Simulation summary

non-polar orthorhombic (Pbcn) HfO2 with Si on 6.25% of the cation sites, with the dopants filling adjacent cation planes in turn, normal to the polar phase's c axis, stress-free, Hf30Si2O64 cell by r²SCAN+rVV10 (remark: not checked against measurements) → minimum pseudocubic lattice parameter 4.880 Å, middle pseudocubic lattice parameter 5.134 Å, max(a_pc, b_pc, c_pc) 5.654 Å
W(110) with adsorbed CH3CCH by optB88-vdW//rev-vdW-DF2 (remark: the same calculation in rev-vdW-DF2 missed its lab check on binding energies) → ΔG_ads (harmonic approximation, 200 °C, 10 Pa) -2.90 eV, ΔG_ads (harmonic approximation, 300 °C, 10 Pa) -2.63 eV, ΔG_ads (harmonic approximation, 400 °C, 10 Pa) -2.36 eV
Ta4N3 (tantalum nitride) [No. 139], Cu substituting for N (Cu_N), an ordered alloy, the lowest of the inequivalent sites, rich limits set by the pure elements or spontaneous vacancies, ignoring other compounds by r2SCAN (remark: not checked against measurements) → dissolution energy of Cu from bulk Cu (Ta-rich) 3.65 eV, dissolution energy of Cu from bulk Cu (N-rich) 4.02 eV
reaction Ti(CH3CH(CH3)O)2* → Ti(CH3CH(CH3)O)(CH3C(CH3)O)* + H* on Al-terminated γ-TiAl(110) by harmonic transition-state theory on rev-vdW-DF2 (remark: this method missed its lab check on barriers; the barrier may be too low, as DFT didn't follow the whole path) → log10(k_1/s⁻¹), forward step, T = 200 °C 4.3, log10(k_1/s⁻¹), forward step, T = 300 °C 5.7, log10(k_1/s⁻¹), forward step, T = 400 °C 6.7, base-10 logarithm of the per-site reverse rate constant in s⁻¹ at 300 °C and unit coverages 7.4